Simulation summary

HISS gives near-interface oxygen vacancy in a-HfO$_{2}$/a-In$_{3}$GaZn$_{2}$O$_{8}$ (depth in a-In$_{3}$GaZn$_{2}$O$_{8}$ = 0.5 Å, relative to interface 2) (remark: one site in one model; one charge is only metastable; the defect moves or rebonds away from this site; a lower structure may be missing; the same calculation in HSE06 missed its lab check) a (+2/+1) charge transition level above the VBM of amorphous In$_{3}$GaZn$_{2}$O$_{8}$ of 4.46 eV.
HSE06 hybrid DFT predicts that near-interface oxygen vacancy in a-Al$_{2}$O$_{3}$/a-In$_{3}$GaZn$_{2}$O$_{8}$ (2.0 Å deep in the a-Al$_{2}$O$_{3}$ layer measured from interface 1, bonded to 2 Al and 1 In) (remark: one site in one model; one charge is only metastable; a nearby site is lower; a lower state of another sort isn't counted; includes a wider rearrangement of the stack; not converged with the cell's size; a lower structure may be missing; this method missed its lab check) has a (+2/+1) charge transition level above the VBM of amorphous In$_{3}$GaZn$_{2}$O$_{8}$ of 3.25 eV, a depth of the (+2/+1) defect level below the conduction band edge of amorphous In$_{3}$GaZn$_{2}$O$_{8}$ of -0.98 eV, a (+2/+1) charge transition level above the VBM of amorphous Al$_{2}$O$_{3}$ of 3.17 eV, a depth of the (+2/+1) defect level below the conduction band edge of amorphous Al$_{2}$O$_{3}$ of 2.27 eV, a (+2/0) charge transition level above the VBM of amorphous In$_{3}$GaZn$_{2}$O$_{8}$ of 2.72 eV and a depth of the (+2/0) defect level below the conduction band edge of amorphous In$_{3}$GaZn$_{2}$O$_{8}$ of -0.46 eV.